Computed values

* ScAsTe (100) (space group No. 129), 9.7 Å slab: HSE06 hybrid DFT near-Fermi-level density of states (DOS, window half-width ≈ 0.2 eV) 0.405 states/eV per atom